Calculated properties

We ran vdW-DF-cx on Ba4Hf2ZrTiS12 [I4mm] (remark: doubtful: it includes the strain energy of another functional's geometry) and found that its energy relative to the composition-weighted average of Ba2HfTiS6 and Ba2HfZrS6 in their P4mm forms is 4.090 meV atom⁻¹.